Calculated properties

DFT-PBEsol gives C36 NbCo2 (P63/mmc) a mean density of states in a window of roughly ±0.4 eV centred on EF of 1.489 states/eV per atom.